Calculated properties

formula  space group  system  method  vacuum work function [eV]
monoclinic Ca-Sc-Zn compound CaSc$_2$Zn$_9$  C2/m  (100) slab, d$_{slab}$ = 8.5 Å  r2SCAN+D3(BJ)  3.92
Pt-In compound Pt$_4$In  -  (100) surface slab, ~9 Å slab cut parallel to the {310} planes of the cubic parent structure  TM  4.99
orthorhombic YZn$_2$Ge$_2$ (yttrium zinc germanide)  Cmcm  (001) slab, d$_{slab}$ = 6.0 Å  PBEsol  4.19
tetragonal Fe-Co-Pd-Ni compound Fe$_4$CoPdNi$_2$  I4mm  (100) slab, d$_{slab}$ = 7.2 Å  PBEsol  4.69
rhombohedral Au$_2$GeSb  R$\bar{3}$m  (11$\bar{2}$0) slab, d$_{slab}$ = 5.9 Å  PBEsol  4.74
La3Pt2NiSn3  -  (10-10) film, about 13 Å thick (on the ordered crystal's own axes), with Y for the outermost La  HSE06  3.38
Sc$_2$InS (scandium indium sulfide)  -  (11$\bar{2}$0) surface slab, approximately 9 Å thick, indexed in the ordered unit cell, with Te on the outermost S sites  PBEsol  3.42
Ti-Nb compound Ti$_7$Nb$_3$  -  (100) surface slab, approximately 13 Å thick, indexed in the ordered unit cell, with Ta on the outermost Ti sites  HSE06  3.69
rhombohedral Zr$_2$TiVN$_4$ (zirconium titanium vanadium nitride)  R3m  (11$\bar{2}$0) slab, d$_{slab}$ = 6.2 Å  HSE06  2.88
tetragonal Ba-Ga-Al compound BaGa$_3$Al  I4mm  (100) slab, d$_{slab}$ = 9.1 Å  N12  3.16
tetragonal TaRu$_3$Si$_2$ (tantalum ruthenium silicide)  P4/mmm  (110) slab, d$_{slab}$ = 8.2 Å  r2SCAN+SOC  4.77
monoclinic Nb$_2$MoSe$_6$ (niobium molybdenum selenide)  C2/m  ultrathin sheet, layer count 2  r2SCAN+D3(BJ)  5.39
hexagonal Nb-Cu-Al compound Nb$_2$Cu$_3$Al  P6$_3$/mmc  (10$\bar{1}$0) slab, d$_{slab}$ = 12.8 Å  r²SCAN  3.98
cubic Ba-Pt-Ga compound BaPtGa  P2$_1$3  (001) slab, d$_{slab}$ = 3.4 Å  r2SCAN+rVV10+SOC  2.98
PdGeSe$_4$  -  neutral Pd-site vacancy (V$_{\mathrm{Pd}}$) in a sheet, supercell of 36 atoms  TASK  5.93
tetragonal CaFeNiSi$_2$ (calcium iron nickel silicide)  I$\bar{4}$m2  (100) slab, d$_{slab}$ = 5.8 Å  PBEsol+SOC  3.97